Calculated properties

[PBEsol on HSE06 geometries] monoclinic ZrO2 [No. 14], C–Sc complex (C_O–Sc_Zr), charge +1, spin 1, on the O site with 3 Zr at a mean 2.09 Å, about C1 symmetry, nucleus: O with 1 Sc at 2.19 Å and 3 Zr at 2.19 to 2.24 Å, 2.68 Å from the atom with the most spin: isotropic ¹⁷O hyperfine constant A_iso = -6.72 MHz, axial component of the ¹⁷O hyperfine tensor, (A∥ − A_iso)/2 = -2.36 MHz, ¹⁷O quadrupole coupling constant = -0.62 MHz, spin density integrated over the atom's Voronoi cell = 0.043 electrons
[PBEsol on HSE06 geometries] m-HfO2, Ag substituting for Hf (Ag_Hf), charge 0, spin 1/2, about C1 symmetry, nucleus: O with 3 Hf at 2.07 to 2.15 Å, 2.68 Å from the atom with the most spin: isotropic ¹⁷O hyperfine constant A_iso = -2.47 MHz, axial component of the ¹⁷O hyperfine tensor, (A∥ − A_iso)/2 = -5.87 MHz, ¹⁷O quadrupole coupling constant = 0.98 MHz, spin density integrated over the atom's Voronoi cell = 0.036 electrons
[HSE06] monoclinic Ga2O3, N–Sn complex (N_O–Sn_Ga), charge +1, spin 1/2, on the Ga site with 6 O at a mean 2.00 Å and the O site with 3 Ga at a mean 1.87 Å, about Cs symmetry, nucleus: O with 3 Ga at 1.85 to 1.98 Å, 2.66 Å from the atom with the most spin: isotropic ¹⁷O hyperfine constant A_iso = -23.3 MHz, axial component of the ¹⁷O hyperfine tensor, (A∥ − A_iso)/2 = -10.5 MHz, ¹⁷O quadrupole coupling constant = 5.23 MHz, asymmetry of the EFG tensor = 0.01, spin density integrated over the atom's Voronoi cell = 0.059 electrons, s-projected spin magnetization within the atom's PAW sphere = 0.003 electrons
[HSE06] B1 MgO, N–Na complex (N_O–Na_Mg), charge -1, spin 1/2, about C4v symmetry, nucleus: O with 6 Mg at 2.08 to 2.13 Å, 3.01 Å from the atom with the most spin, mean of 4 alike: isotropic ¹⁷O hyperfine constant A_iso = 1.74 MHz, axial component of the ¹⁷O hyperfine tensor, (A∥ − A_iso)/2 = -0.16 MHz, ¹⁷O quadrupole coupling constant = 0.34 MHz, asymmetry of the EFG tensor = 0.12, spin density integrated over the atom's Voronoi cell = -0.001 electrons, spin-up minus spin-down p occupation in the atom's PAW sphere = -0.001 electrons
[PBEsol on HSE06 geometries] ZrSiO4 [I41/amd], P on Si's site next to Y on Zr's site, charge +1, spin 1/2, about Cs symmetry, nucleus: O with 1 Si at 1.69 Å, 1 Zr at 2.28 Å and 1 Y at 2.50 Å, with the most spin: isotropic ¹⁷O hyperfine constant A_iso = -13.1 MHz, axial component of the ¹⁷O hyperfine tensor, (A∥ − A_iso)/2 = -50.8 MHz, ¹⁷O quadrupole coupling constant = -4.10 MHz, spin density integrated over the atom's Voronoi cell = 0.346 electrons
[r2SCAN on HSE06 geometries] A-type La2O3, Al–N complex (Al_La–N_O), charge +2, spin 1/2, on the O site with 4 La at a mean 2.39 Å, about C1 symmetry, nucleus: O with 5 La at 2.42 to 2.98 Å, 3.14 Å from the atom with the most spin (remark: in a test radical the isotropic part was over 25% off the all-electron value): isotropic ¹⁷O hyperfine constant A_iso = -7.85 MHz, axial component of the ¹⁷O hyperfine tensor, (A∥ − A_iso)/2 = -4.69 MHz
[PBEsol on HSE06 geometries] rutile (TiO2), Ga–H complex (Ga_Ti–H_i), charge -1, spin 1/2, about C1 symmetry, nucleus: O with 3 Ti at 1.89 to 2.04 Å, 2.04 Å from the atom with the most spin: isotropic ¹⁷O hyperfine constant A_iso = 3.45 MHz, axial component of the ¹⁷O hyperfine tensor, (A∥ − A_iso)/2 = -1.61 MHz, ¹⁷O quadrupole coupling constant = 0.98 MHz, spin density integrated over the atom's Voronoi cell = 0.010 electrons
[r2SCAN on HSE06 geometries] c-In2O3, N–vacancy complex (N_O–Va_In), charge 0, spin 1, on the In site with 6 O at a mean 2.19 Å, about C1 symmetry, nucleus: O with 1 N at 1.24 Å, 1.24 Å from the atom with the most spin (remark: in a test radical the isotropic part was over 25% off the all-electron value): isotropic ¹⁷O hyperfine constant A_iso = -42.4 MHz, axial component of the ¹⁷O hyperfine tensor, (A∥ − A_iso)/2 = 26.0 MHz